InGa2AlO6 in Cm (+2% biaxial strain in the (010) plane) was studied in PBE, where its longest distance from Al to its first shell of neighbours equals 1.835 Å and its strain normal to the (010) plane equals -1.074 %. Within PBEsol, Ga2AlSb3 in Imm2 is found to have a longest distance from Al to its first shell of neighbours of 2.671 Å. Within PBE, Co2CuAl3 in C2/m (-3.6% biaxial strain in the (001) plane) is found to have a longest distance from Al to its first shell of neighbours of 2.699 Å and a strain normal to the (001) plane of 3.169 %. ordered Ga0.2Al0.8Sb in Imm2, #44 (ε_biax = -1.5% in the (010) plane) was studied in PBEsol, where its longest distance from Al to its first shell of neighbours equals 2.663 Å and its strain normal to the (010) plane equals 1.032 %. TiRu3Al6 in Amm2, #38 (under an applied pressure of 20 GPa) was studied in r2SCAN, where its longest distance from Al to its first shell of neighbours equals 2.989 Å and its change in volume equals -9.123 %. Al4PSb2As in Pmm2 (at 8 GPa) was studied in PBEsol, where its longest distance from Al to its first shell of neighbours equals 2.548 Å and its change in volume equals -9.546 %. ordered Ga0.5Al0.5 in C2/m, #12 (ε_biax = +1% in the (001) plane) was studied in r2SCAN, where its longest distance from Al to its first shell of neighbours equals 3.004 Å and its strain normal to the (001) plane equals -0.658 %. Within PBE, ordered Sc0.25Ga0.5Al0.25N in Pm, #6 (under uniaxial strain of -2% in the [010] direction) is found to have a longest distance from Al to its first shell of neighbours of 1.940 Å and a mean transverse strain of 0.516 %. ordered Ga0.8Al0.2As0.6Sb0.4 in Cm, #8 (ε_biax = -0.8% in the (001) plane) was studied in PBE, where its longest distance from Al to its first shell of neighbours equals 2.679 Å and its strain normal to the (001) plane equals 0.562 %. Within r2SCAN+D3(BJ), AlB3N4 in Imm2 (at 1.5 GPa) is found to have a longest distance from Al to its first shell of neighbours of 1.688 Å and a change in volume of -3.862 %. Within r2SCAN, Y2AlSi2 in Immm, #71 (under uniaxial strain of +4.5% in the [010] direction) is found to have a longest distance from Al to its first shell of neighbours of 2.666 Å and a mean transverse strain of -1.005 %. Within PBE, Al2TaNbN4O2 in P1 (+1% biaxial strain in the (001) plane) is found to have a longest distance from Al to its first shell of neighbours of 1.916 Å and a strain normal to the (001) plane of -1.046 %. Within PBE, ScGaAl2N4 in Cm (at 5 GPa) is found to have a longest distance from Al to its first shell of neighbours of 1.959 Å and a change in volume of -2.771 %. ordered Ga0.5Al0.5Sb in Cm, #8 was studied in PBE (remark: doubtful), where its longest distance from Al to its first shell of neighbours equals 2.901 Å. Within PBEsol, Ga3Al3N4P2 in Cm (-3.6% biaxial strain in the (001) plane) is found to have a longest distance from Al to its first shell of neighbours of 1.957 Å and a strain normal to the (001) plane of 3.135 %. scandium aluminate (ScAlO3) in C2/m, #12 (ε_biax = -1.5% in the (001) plane) was studied in PBE, where its longest distance from Al to its first shell of neighbours equals 2.125 Å and its strain normal to the (001) plane equals 1.073 %. Within PBE+D3(BJ), AlB7P8 in Imm2, #44 (under an applied pressure of 1 GPa) is found to have a longest distance from Al to its first shell of neighbours of 2.065 Å and a change in volume of -3.144 %. Within PBE, NiCu2Al in Cmmm (-3% biaxial strain in the (010) plane) is found to have a longest distance from Al to its first shell of neighbours of 2.635 Å and a strain normal to the (010) plane of 4.496 %. Within PBEsol, AgAlSeS in I212121 is found to have a longest distance from Al to its first shell of neighbours of 2.392 Å. Ga5AlP5As in Cm (+0.5% biaxial strain in the (001) plane) was studied in LDA, where its longest distance from Al to its first shell of neighbours equals 2.495 Å and its strain normal to the (001) plane equals -0.357 %. ordered In0.75Al0.25P in Amm2, #38 (under uniaxial strain of +2% in the [010] direction) was studied in PBE, where its longest distance from Al to its first shell of neighbours equals 2.456 Å and its mean transverse strain equals -0.534 %. Within r2SCAN, γ′-Cu3Al (ε_biax = -2% in the (001) plane) is found to have a longest distance from Al to its first shell of neighbours of 2.612 Å and a strain normal to the (001) plane of 1.899 %. MoAl in Cmmm, #65 (under uniaxial strain of +1.5% in the [100] direction) was studied in r2SCAN, where its longest distance from Al to its first shell of neighbours equals 3.328 Å and its mean transverse strain equals -0.517 %. ordered AlP0.5As0.25Sb0.25 in Pmm2, #25 (under uniaxial strain of +0.5% in the [100] direction) was studied in PBE, where its longest distance from Al to its first shell of neighbours equals 2.640 Å and its mean transverse strain equals -0.122 %.